## Sr3CaCu2 (#123)
SevenNet-0 (machine-learned potential) results
elastic stiffness coefficient c44: 7.50 GPa
polycrystalline Poisson's ratio ν (Hill average): 0.319
longitudinal sound speed in the polycrystalline material: 3.058 km s⁻¹
transverse sound velocity vt of the polycrystalline aggregate: 1.577 km s⁻¹
elastic Debye temperature θD: 163.4 K

## Hf2SnN MAX phase
SevenNet-0 (machine-learned potential) results
elastic stiffness coefficient c44: 44.98 GPa
polycrystalline Poisson's ratio ν (Hill average): 0.354
longitudinal sound speed in the polycrystalline material: 4.088 km s⁻¹
transverse sound velocity vt of the polycrystalline aggregate: 1.941 km s⁻¹
elastic Debye temperature θD: 253.4 K

## PdIn2 (#225)
PBEsol results
elastic stiffness coefficient c44: 28.84 GPa
direction-averaged ωp: 8.040 eV
directionally averaged resistivity–mean free path product: 9.124 10⁻¹⁶ Ω m²
polycrystalline Poisson's ratio ν (Hill average): 0.363
longitudinal sound speed in the polycrystalline material: 3.833 km s⁻¹
transverse sound velocity vt of the polycrystalline aggregate: 1.776 km s⁻¹

## Sn3Ge8Si (#156)
PBEsol results
elastic stiffness coefficient c44: 29.04 GPa
polycrystalline Poisson's ratio ν (Hill average): 0.269
HV (empirical estimate): 4.910 GPa
longitudinal sound speed in the polycrystalline material: 4.424 km s⁻¹
transverse sound velocity vt of the polycrystalline aggregate: 2.485 km s⁻¹
elastic Debye temperature θD: 280.2 K

## Ta2WReP4 (#187)
SevenNet-l3i5 (machine-learned potential) results
elastic stiffness coefficient c44: 132.0 GPa
polycrystalline Poisson's ratio ν (Hill average): 0.329
longitudinal sound speed in the polycrystalline material: 5.549 km s⁻¹
transverse sound velocity vt of the polycrystalline aggregate: 2.803 km s⁻¹
elastic Debye temperature θD: 377.0 K

## MgGeN2 (#166)
PBEsol results
elastic stiffness coefficient c44: 130.7 GPa
max. Γ phonon freq. (computed cell): 669.7 cm^-1
polycrystalline Poisson's ratio ν (Hill average): 0.193
longitudinal sound speed in the polycrystalline material: 8.556 km s⁻¹
transverse sound velocity vt of the polycrystalline aggregate: 5.275 km s⁻¹
elastic Debye temperature θD: 818.9 K

## La2Rh4CuNiB2 (#139)
SevenNet-l3i5 (machine-learned potential) results
elastic stiffness coefficient c44: 21.25 GPa
polycrystalline Poisson's ratio ν (Hill average): 0.393
longitudinal sound speed in the polycrystalline material: 4.568 km s⁻¹
transverse sound velocity vt of the polycrystalline aggregate: 1.917 km s⁻¹
elastic Debye temperature θD: 259.9 K

## MgHg2Zn3S6 (#156)
PET-OMAD-S+D3(BJ) (machine-learned potential) results
elastic stiffness coefficient c44: 16.98 GPa
polycrystalline Poisson's ratio ν (Hill average): 0.365
longitudinal sound speed in the polycrystalline material: 4.271 km s⁻¹
transverse sound velocity vt of the polycrystalline aggregate: 1.966 km s⁻¹
elastic Debye temperature θD: 239.0 K

## SrMg5P4 (#164)
PET-OMat-S+D3(BJ) (machine-learned potential) results
elastic stiffness coefficient c44: 41.91 GPa
polycrystalline Poisson's ratio ν (Hill average): 0.258
longitudinal sound speed in the polycrystalline material: 6.423 km s⁻¹
transverse sound velocity vt of the polycrystalline aggregate: 3.667 km s⁻¹
elastic Debye temperature θD: 442.8 K

## YZnSbO (#129)
MACE-MPA-0 (machine-learned potential) results
elastic stiffness coefficient c44: 14.16 GPa
polycrystalline Poisson's ratio ν (Hill average): 0.370
longitudinal sound speed in the polycrystalline material: 4.224 km s⁻¹
transverse sound velocity vt of the polycrystalline aggregate: 1.918 km s⁻¹
elastic Debye temperature θD: 236.2 K

## BeMg3S3Se (#160)
PET-OMat-S (machine-learned potential) results
elastic stiffness coefficient c44: 14.05 GPa
polycrystalline Poisson's ratio ν (Hill average): 0.355
longitudinal sound speed in the polycrystalline material: 5.714 km s⁻¹
transverse sound velocity vt of the polycrystalline aggregate: 2.708 km s⁻¹
elastic Debye temperature θD: 324.8 K

## Hf4InGeN2 (#187)
PET-OMat-S (machine-learned potential) results
elastic stiffness coefficient c44: 98.09 GPa
polycrystalline Poisson's ratio ν (Hill average): 0.275
longitudinal sound speed in the polycrystalline material: 4.654 km s⁻¹
transverse sound velocity vt of the polycrystalline aggregate: 2.592 km s⁻¹
elastic Debye temperature θD: 339.9 K

## HgMg3S2Te2 (#156)
MACE-MPA-0 (machine-learned potential) results
elastic stiffness coefficient c44: 12.94 GPa
polycrystalline Poisson's ratio ν (Hill average): 0.339
longitudinal sound speed in the polycrystalline material: 3.770 km s⁻¹
transverse sound velocity vt of the polycrystalline aggregate: 1.862 km s⁻¹
elastic Debye temperature θD: 201.7 K

## Ga3NPAs (#156)
PET-OMat-S (machine-learned potential) results
elastic stiffness coefficient c44: 40.32 GPa
polycrystalline Poisson's ratio ν (Hill average): 0.268
HV (empirical estimate): 6.546 GPa
longitudinal sound speed in the polycrystalline material: 5.291 km s⁻¹
transverse sound velocity vt of the polycrystalline aggregate: 2.978 km s⁻¹
elastic Debye temperature θD: 372.1 K

## BaCdIn3 (I4mm)
PET-OMAD-S (machine-learned potential) results
elastic stiffness coefficient c44: 20.66 GPa
polycrystalline Poisson's ratio ν (Hill average): 0.291
longitudinal sound speed in the polycrystalline material: 3.056 km s⁻¹
transverse sound velocity vt of the polycrystalline aggregate: 1.658 km s⁻¹
elastic Debye temperature θD: 180.6 K

## Zn2RuGa3 (#166)
PET-OMat-S (machine-learned potential) results
elastic stiffness coefficient c44: 54.64 GPa
polycrystalline Poisson's ratio ν (Hill average): 0.370
longitudinal sound speed in the polycrystalline material: 4.103 km s⁻¹
transverse sound velocity vt of the polycrystalline aggregate: 1.863 km s⁻¹
elastic Debye temperature θD: 247.3 K